Calculated properties

K3Y3TcO8 [R-3m, no. 166] / DFT-HSE06 / calculated minimum direct band gap 3.66 eV